Calculated properties

Task: estimate the LAK on r2SCAN geometries result for an O atom (bonded to 1 In and 2 Ga; 2.86 Å from the defect) at an O vacancy holding two H (charge 0; as two H on metals; the missing O was bonded to 1 In and 2 Ga; nearest metals Ga at 1.6 Å, Ga at 2.1 Å, In at 2.4 Å, Ga at 3.2 Å and Ga at 3.6 Å) in amorphous In-Ga oxide (In:Ga = 1:5) (remark: such values missed their lab check; a learned potential made the glass).
Answer: C_Q (e²qQ/h) of ¹⁷O 4.86 MHz

Q: What does HSE06 on r2SCAN geometries give for an O atom (bonded to 4 Zn; 3.06 Å from the defect) at interstitial H (charge +1; as a hydroxyl; nearest metals Ga at 2.4 Å, Zn at 2.5 Å, Zn at 2.5 Å, Zn at 2.7 Å and Zn at 2.7 Å) in amorphous Ga-Zn-O with Ga:Zn = 1:2 (remark: such values missed their lab check; a learned potential made the glass; includes a lasting rearrangement of the glass)?
A: The C_Q (e²qQ/h) of ¹⁷O is -1.65 MHz.

Q: What does HSE06 on r2SCAN geometries give for an O atom (bonded to 3 In and 1 Ga at 1.93 to 2.26 Å) in amorphous In-Ga-O with In:Ga = 2:1 (sample 4, generated by quenching, no defect introduced) (remark: such values missed their lab check; a learned potential made the glass)?
A: The C_Q (e²qQ/h) of ¹⁷O is -2.35 MHz.

Q: What does DFT-r2SCAN give for an O atom (bonded to 3 In; to 4 In without the defect; 2.92 Å from the defect) at an O vacancy (charge +2; the missing O was bonded to 3 In; nearest metals In at 2.3 Å, In at 2.5 Å, In at 3.2 Å, In at 3.6 Å and In at 3.7 Å) in amorphous In-Zn oxide (In:Zn = 5:1) (remark: such values missed their lab check; a learned potential made the glass; includes a lasting rearrangement of the glass)?
A: The C_Q (e²qQ/h) of ¹⁷O is 3.81 MHz and the EFG tensor asymmetry is 0.89.

Q: What does HSE06 on r2SCAN geometries give for an O atom (bonded to 1 In and 3 Zn; 3.98 Å from the defect) at an O vacancy holding two H (charge +2; as one H on metal and a hydroxyl; the missing O was bonded to 1 In and 2 Zn; nearest metals Zn at 1.9 Å, Zn at 2.0 Å, In at 2.2 Å, Zn at 2.7 Å and Zn at 3.1 Å) in amorphous In-Ga-Zn oxide (In:Ga:Zn = 5:1:6) (remark: such values missed their lab check; a learned potential made the glass)?
A: The C_Q (e²qQ/h) of ¹⁷O is -1.57 MHz.

Q: What does DFT-r2SCAN give for an O atom (bonded to 1 Ga and 2 Zn; 3.47 Å from the defect) at an O vacancy holding one H (charge -1; as H on metal; the missing O was bonded to 1 Ga and 3 Zn; nearest metals Zn at 1.7 Å, Ga at 1.8 Å, Zn at 2.1 Å, Zn at 2.1 Å and Ga at 3.4 Å) in amorphous multicomponent oxide with In, Ga and Zn cations in a mole ratio of 1:3:6 (remark: such values missed their lab check; a learned potential made the glass; it may ionize in a larger cell; metals trap two of the electrons, and in HSE06 such forms are almost never as stable as charge +1)?
A: The C_Q (e²qQ/h) of ¹⁷O is 4.59 MHz and the EFG tensor asymmetry is 0.49.

Task: estimate the DFT-r2SCAN result for an O atom (bonded to 3 In at 2.00 to 2.13 Å) in amorphous In-Ga-O with In:Ga = 3:1 (sample 6, generated by quenching, no defect introduced) (remark: such values missed their lab check; a learned potential made the glass).
Answer: C_Q (e²qQ/h) of ¹⁷O 4.92 MHz and EFG tensor asymmetry 0.61

Q: What does DFT-r2SCAN give for an O atom (bonded to 2 Ga and 1 Zn; 3.35 Å from the defect) at an O vacancy (charge +2; the missing O was bonded to 3 Ga; nearest metals Ga at 1.9 Å, Ga at 2.8 Å, Ga at 2.9 Å, Ga at 3.1 Å and Ga at 3.6 Å) in amorphous Ga-Zn-O with Ga:Zn = 5:1 (remark: such values missed their lab check; a learned potential made the glass; includes a lasting rearrangement of the glass; the sign means little, as η is near 1)?
A: The C_Q (e²qQ/h) of ¹⁷O is -5.75 MHz and the EFG tensor asymmetry is 0.95.

Task: estimate the HSE06 on r2SCAN geometries result for an O atom (bonded to 1 In, 1 Ga and 2 Zn; 2.75 Å from the defect) at interstitial H (charge +1; as a hydroxyl; nearest metals Zn at 2.3 Å, Zn at 2.5 Å, Ga at 2.7 Å, Ga at 3.0 Å and In at 3.0 Å) in amorphous InGaZnO4 (cooled at 270 K/ps) (remark: such values missed their lab check; a learned potential made the glass).
Answer: C_Q (e²qQ/h) of ¹⁷O -3.24 MHz

Task: estimate the DFT-r2SCAN result for an O atom (bonded to 2 In, 1 Ga and 1 Zn at 1.88 to 2.51 Å) in amorphous multicomponent oxide with In, Ga and Zn cations in a mole ratio of 2:3:1 (sample 4, generated by quenching, no defect introduced) (remark: such values missed their lab check; a learned potential made the glass).
Answer: C_Q (e²qQ/h) of ¹⁷O -4.68 MHz and EFG tensor asymmetry 0.52

Q: What does HSE06 on r2SCAN geometries give for an O atom (bonded to 2 In and 1 Zn at 1.87 to 2.15 Å) in amorphous multicomponent oxide with In, Ga and Zn cations in a mole ratio of 1:1:2 (sample 7, generated by quenching, no defect introduced) (remark: such values missed their lab check; a learned potential made the glass)?
A: The C_Q (e²qQ/h) of ¹⁷O is 4.10 MHz.

Q: What does HSE06 on r2SCAN geometries give for an O atom (bonded to 4 In at 2.09 to 2.31 Å) in amorphous In-Zn-O with In:Zn = 1:1 (sample 5, generated by quenching, no defect introduced) (remark: such values missed their lab check; a learned potential made the glass)?
A: The C_Q (e²qQ/h) of ¹⁷O is -3.60 MHz.